Calculated properties

Compound; Symmetry; Theory; Volume [Å³/atom]
C₁₃H₁₂ClNO; P1̄; r²SCAN+rVV10; 9.7
LiAgCl₂; I4̄2d; r²SCAN; 23.2
Ba₃Pt₂Zn; Pnma; r²SCAN; 31.5
MnRh₄Zn₂Ge; P4/mmm; r²SCAN; 13.5
Ba₆Al₅N; R3̄c; r²SCAN; 33.5
Hf₆RuN; P1̄; r²SCAN; 18.6
C8H8Ag2N4O5S; P-1; r²SCAN+rVV10; 9.9
PuWB₃; P2₁/m; r²SCAN; 11.4